Calculated properties

PBEsol on HSE06 geometries gives Mn on Si's site in 3C-SiC [F-43m] (3C polytype, charge 0, spin 3/2, about Cs symmetry) a N↑ − N↓ summed over all C atoms of 0.01 electrons, a N↑ − N↓ summed over all Mn atoms of 2.58 electrons and a N↑ − N↓ summed over all Si atoms of 0.41 electrons.

PBEsol on HSE06 geometries gives Mg on a lattice site complexed with Sn on a lattice site in diamond (C) (defect charge +2, total spin 1, approximate point group C3v) (remark: probably depends on the cell's size) a N↑ − N↓ summed over all C atoms of 1.93 electrons, a N↑ − N↓ summed over all Mg atoms of 0.03 electrons and a N↑ − N↓ summed over all Sn atoms of 0.04 electrons.

PBEsol on HSE06 geometries predicts that a C atom occupying an O lattice site complexed with the Li interstitial in m-HfO2 (q = 0, S = 1/2, 4-fold coordinated O site with a mean Hf–O distance of 2.20 Å, approximate C1 symmetry) has a N↑ − N↓ summed over all C atoms of 0.64 electrons, a N↑ − N↓ summed over all Hf atoms of 0.12 electrons, a N↑ − N↓ summed over all Li atoms of 0.00 electrons and a N↑ − N↓ summed over all O atoms of 0.24 electrons.